DFT results

DFT-HSE06 gives KInI3 (R3) a calculated band gap of 1.44 eV.
r2SCAN+D3(BJ) predicts that a neutral vacancy on the tantalum sublattice (site 1 of 2) in HfO8Ta2Ti (Cm, monoclinic) (calculated in a cell of 36 atoms) has a density of states within about 0.4 eV of the Fermi level of 0.149 states/eV per atom.
HISS+SOC predicts that Ga3AlN2As2 (Cm) has a calculated band gap of 0.00 eV.
DFT-r2SCAN predicts that FeRh3Sc4 (100) (I4/mmm, tetragonal) (11.2 Å thick film) (remark: doubtful: the cell isn't fully relaxed) has a surface energy of 1.71 J/m2.
DFT-r2SCAN predicts that the (010) surface of TiPtGe2 (Pmc21) (19.3 Å film) has a mean distance to the nearest neighbour of 2.535 Å, a distance between the film's outermost nuclei of 17.52 Å and a shortest distance between two atoms of 2.445 Å.
DFT-r2SCAN predicts that a neutral strontium antisite on the hafnium site in Ba2Hf2O7Sr (I4/mmm, tetragonal) (calculated in a cell of 24 atoms) has a mean outward shift of the defect site's first shell of neighbours of 0.148 Å and a largest shift of a host atom of 0.342 Å.
DFT-HSE06 predicts that a cadmium dopant on a silver site in Ag2Al7Ca3 (R-3m, rhombohedral) (1 of 8 replaced) has a substitution energy of 0.41 eV.
vdW-DF-cx predicts that Hf4O4Ti3Zr (Cm, monoclinic) has a density of states within about 0.4 eV of the Fermi level of 0.350 states/eV per atom.